Computed values

Crystal & Case & Theory & Remark & ¹¹⁵In quadrupolar coupling constant C_Q [MHz] \\
\hline
a-InGaZnO$_4$ (cooling rate 3 K/ps) & In atom (bonded to 6 O at 2.09 to 2.34 Å), defect-free, quenched sample 5 & HSE06 on r2SCAN geometries & such values missed their lab check, which had only other elements; a learned potential made the glass; the sign means little, as η is near 1 & -114 \\